Simulation summary

At the r2SCAN level, MgCu2SiSeTe3 (Cm) shows a mean atomic volume of 26 Å³ per atom.

According to EAM (force field), PdPtTi₆ (Pm-3) (remark: without LO-TO splitting) has a highest optical phonon frequency at Γ of 410 cm⁻¹.

According to PET-OMAD-S (machine-learned potential), AlMg₄ (Immm) has a Hill shear modulus of 19.58 GPa, a Young's modulus (Voigt–Reuss–Hill average) of 50.20 GPa, a Poisson's ratio (Voigt–Reuss–Hill average) of 0.282, a longitudinal acoustic velocity (polycrystalline average) of 5.725 km/s, a v_t (polycrystal) of 3.155 km/s and a Debye characteristic temperature from elastic data of 379.6 K.

At the SCAN+rVV10 level, rhombohedral diantimony tritelluride (-1.6% [1-100] uniaxial strain) shows an energy difference ΔE with respect to the unstrained lattice of 1.458 meV atom⁻¹ and a uniaxial normal stress (compression negative) of -0.866 GPa.

At the r2SCAN level, BaInPtZn (R3m) (+1.5% [0001] uniaxial strain) shows a DOS within ~0.2 eV of E_F of 0.400 states/eV per atom, a mean carrier speed at the Fermi energy of 5.484 10⁵ m/s, an energy difference ΔE with respect to the unstrained lattice of 1.001 meV atom⁻¹ and a uniaxial normal stress (compression negative) of 0.889 GPa.

According to PET-MAD-S 1.6 (machine-learned potential), AlAuTi (F-43m) (remark: without LO-TO splitting) has a highest optical phonon frequency at Γ of 263 cm⁻¹.

At the HSE06 level, Cd₂CuGaS₄ (I-4) shows a theoretical E_g^dir of 1.833 eV.

According to rVV10, vanadium(IV) telluride (VTe₂) (R3m) (remark: without LO-TO splitting) has a highest optical phonon frequency at Γ of 270 cm⁻¹.

At the TPSS level, Al₃AsSb₂ (I-4m2) ((001) in-plane biaxial strain of -1.2%) shows a theoretical E_g^dir of 1.058 eV.

At the MACE-MPA-0 (machine-learned potential) level, BrClO₂Y₂ (P4mm) (remark: doubtful: it relaxed to a cell whose proportions differ from the given one's by over 8%) shows a mean atomic volume of 21 Å³ per atom.

At the PBEsol level, TlIn4I4Br (Immm) shows a v_t (polycrystal) of 1.107 km/s and a Debye characteristic temperature from elastic data of 109.5 K.

At the LDA level, As₂Ca₂CsK (P4mm) shows a mean atomic volume of 33 Å³ per atom.

At the PBEsol level, As₃Ga₅In₂P₄ (Cm) shows a theoretical E_g^dir of 0.618 eV.

According to HSE06, Hf2ZrRh (P4/mmm) (+0.8% uniaxial strain along [110]) has a mean atomic volume of 20 Å³ per atom.

At the MACE-MPA-0 (machine-learned potential) level, Pt₅Rh (Cmmm) shows a Hill shear modulus of 64.94 GPa, a Young's modulus (Voigt–Reuss–Hill average) of 179.1 GPa, a Poisson's ratio (Voigt–Reuss–Hill average) of 0.379, a longitudinal acoustic velocity (polycrystalline average) of 4.150 km/s, a v_t (polycrystal) of 1.833 km/s and a Debye characteristic temperature from elastic data of 247.3 K.

At the HLE17 level, Ba3CoN2O (P4/mmm) shows a theoretical energy band gap of 0.0 eV.

According to PBEsol, BeCdS₄Zn₂ (I-42m) has a heat of formation of -0.8 eV per atom.

According to PBEsol, Sr2CN2O (R-3m) has a reciprocal of the direction-averaged inverse hole effective mass of 0.980 m₀, a Hill shear modulus of 19.90 GPa, a Young's modulus (Voigt–Reuss–Hill average) of 54.86 GPa, an elastic modulus C11 of 107.4 GPa and an elastic modulus C12 of 48.88 GPa.

At the CAM-B3LYP level, BiCsF₆K₂ (R3) (1.5 GPa) shows a theoretical E_g^dir of 9.213 eV.

At the r2SCAN-L level, Pd₂Ta₃ (I4/mmm) shows a heat of formation of -0.3 eV per atom.

At the SevenNet-l3i5+D3(BJ) (machine-learned potential) level, InSiS3 (P-31m) shows a bulk modulus B of 35 GPa.

According to rVV10, CdSeSnTe (Pmn2₁) has a DOS within ~0.2 eV of E_F of 0.286 states/eV per atom, a Hill shear modulus of 19.65 GPa, a Young's modulus (Voigt–Reuss–Hill average) of 51.06 GPa and a Poisson's ratio (Voigt–Reuss–Hill average) of 0.299.

At the LDA level, AlB2As2Sb (Imm2) shows a heat of formation of 0.1 eV per atom.

At the HSE06 level, TiGe (Imm2) (on the lattice of SnGe) (remark: doubtful) shows a theoretical energy band gap of 0.3 eV.

At the PBEsol level, zinc-blende aluminum monophosphide ((111) in-plane biaxial strain of +3%) shows a static refractive index n(0) averaged over directions of 2.906 and a refractive index difference n_e − n_o of -0.053. In experiments on unstrained AlP (zincblende, F-43m), the refractive index is 2.85 (approximate, visible range).

At the PBEsol level, Cs₂I₆KLa (Fm-3m) shows a direction-averaged optical dielectric constant of 3.262, a static refractive index n(0) averaged over directions of 1.806 and a refractive index difference n_e − n_o of 0.000.

According to r2SCAN, AlGaSb2O8 (P2) (-0.5% biaxial strain in the (001) plane) has a distance from O to its farthest first-shell neighbor of 2.058 Å and an ε_⊥ (normal to the (001) plane) of 0.350 %.

At the SevenNet-0 (machine-learned potential) level, Se₃TeY₂ (P-4m2) shows a mean atomic volume of 25 Å³ per atom.

At the SG4 level, Al₂AsGa₃N₂P₂ (Cm) shows a mean atomic volume of 16 Å³ per atom.

At the MACE-MPA-0 (machine-learned potential) level, Al₂VZr (P4/mmm) shows a Hill shear modulus of 51.58 GPa, a Young's modulus (Voigt–Reuss–Hill average) of 134.1 GPa, an elastic modulus C11 of 154.9 GPa, an elastic modulus C12 of 72.32 GPa, an elastic modulus C13 of 100.1 GPa and an elastic modulus C33 of 153.4 GPa.

At the PBEsol level, CaO₉Sr₃Ta₂ (P-3m1) shows a maximum phonon frequency at Γ (simulation cell) of 863.9 cm⁻¹.

At the MACE-MPA-0 (machine-learned potential) level, As₂La₃Sb (P-3m1) shows a mean atomic volume of 32 Å³ per atom.